Simulation summary

At the DFT (r2SCAN) level, the interface between Y5Ge3 and Ge(100) shows an interface energy of 0.21 J/m². According to r2SCAN+rVV10 with HSE06 band edges, I41/a NbO2(101) on Fd-3m Si(111) has a valence offset (film less substrate) of -0.57 eV and a conduction offset (film less substrate) of -0.17 eV. At the a dielectric-dependent hybrid+SOC level, NaTaO3/PbSnO3 on GdScO3(001) (remark: this method failed a lab check: barrier for electrons) shows an electron barrier from the first layer into the second of -0.281 eV. According to r2SCAN with HSE06 band edges, the interface between TiCr2 and BeTe(110) (remark: this method failed its lab check) has an electron barrier of 1.27 eV and a hole barrier of 1.14 eV. According to r2SCAN+rVV10, 1L antimonene on a Ru(11-20) electrode (remark: the sheet didn't stay whole) has a unrelaxed work of separation of 4.491 J/m², a spacing of 1.66 Å, a work function of the contact of 4.471 eV and a change of vacuum level on adding the sheet of -0.232 eV. According to r2SCAN+rVV10 with HSE06 band edges, the Ba3As14(001) (P21/c)/MgWO4(010) (P2/c) interface has a valence offset (film less substrate) of 1.50 eV and a conduction offset (film less substrate) of -1.56 eV. According to r2SCAN+rVV10, I4/mmm Gd2BiO2(001) on C2/m CuAl(001) has a work of separation of 2.71 J/m², a shortest distance across of 2.77 Å and a contact potential of -0.72 eV. According to r2SCAN+rVV10, AgMg(110) on OsB2(210) (ruthenium diboride structure) has a work of separation of 2.51 J/m², a work of adhesion (at most twice the metal's surface energy) of 2.18 J/m², a contact angle of 0 degrees and a spacing of 1.37 Å. According to r2SCAN+rVV10 with HSE06 band edges, Pm-3m TiRe(110) on Ia-3 Lu2O3(110) (remark: this method failed a lab check: a barrier's change between two metals on one substrate) has an electron barrier of 1.31 eV and a hole barrier of 4.41 eV. At the r2SCAN+rVV10 level, Fe2O3(0001) (R-3c) deposited on AlPO4(0001) (P3121) shows a shortest distance across of 1.74 Å and an interface dipole of -3.86 eV. At the r2SCAN+rVV10 level, La10Si8O3(10-10) (P6/mmm) deposited on MoS2(0001) (R3m) shows a shortest distance across of 2.80 Å and an interface dipole of -2.34 eV. According to r2SCAN+rVV10, Pd(001)/NaF(001) has a spacing of 2.65 Å. At the DFT (r2SCAN) level, the Al3Ir–a-HfSiO4 interface (remark: a learned potential made the glass; this method failed a lab check: effective work function on HfO₂) shows an effective work function of 3.926 eV. At the r2SCAN+rVV10 level, RuB2(110) (Pmmn) deposited on NdS2(100) (P21/c) shows a shortest distance across of 1.91 Å and an interface dipole of 0.75 eV. According to r2SCAN+rVV10, Ta(110)/baddeleyite-structured ZrO2(111) has a spacing of 1.29 Å. According to dielectric-dependent PBE0, the a-Hf2Sc2O7/1L WS2 interface (remark: a learned potential made the glass; this method failed its lab check) has a calculated insulator gap of 6.079 eV. At the dielectric-dependent PBE0 level, amorphous Er2Mg2O5 on GaN (remark: a learned potential made the glass; 4f levels left out) shows a calculated insulator gap of 5.691 eV. At the r2SCAN+rVV10 level, In(101)/Ta2O5(111) (remark: this method failed a lab check: a work of adhesion's change between two substrates) shows a work of separation of 0.44 J/m², a work of adhesion (at most twice the metal's surface energy) of 0.44 J/m² and a contact angle of 99 degrees. According to r2SCAN+rVV10, Pb(001)/Mo2N(101) has a work of separation of 1.65 J/m², a work of adhesion (at most twice the metal's surface energy) of 0.93 J/m², a contact angle of 0 degrees and a spacing of 1.80 Å. According to r2SCAN+rVV10, Nb2O5(111) (C2/c) deposited on LuNbO4(010) (C2/c) has a work of separation of 0.88 J/m², a shortest distance across of 2.10 Å and an interface dipole of 0.40 eV. At the r2SCAN+rVV10 with HSE06 band edges level, the ZnAs2(100) (P21/c)/SbI3(01-12) (R-3) interface shows a valence offset (film less substrate) of 1.25 eV and a conduction offset (film less substrate) of -0.06 eV. At the r2SCAN+rVV10 level, Mg3P2(110) (Ia-3) deposited on Y3Al5O12(110) (Ia-3d) shows a shortest distance across of 1.93 Å. According to r2SCAN+rVV10, FeSi(100) (P213) deposited on SrTe(100) (Fm-3m) has a work of separation of 1.03 J/m², a shortest distance across of 2.74 Å and an interface dipole of 1.09 eV. According to r2SCAN+rVV10, CoB(001) (Pnma) deposited on Nb2B3(010) (Cmcm) has a work of separation of 4.70 J/m², a shortest distance across of 2.14 Å and a contact potential of 0.73 eV.